First-principles data

compound & symmetry & case & functional & remark & result \\
\hline
monoclinic La₂C₂O(010) & C2/c & 6.4 Å film & HSE & doubtful: it includes the strain energy of another functional's geometry & surface energy per unit area 0.82 J/m2 \\
tetragonal NdIrSi₃ & I4mm & - & GGA-PBEsol & - & enthalpy of formation -0.89 eV/atom \\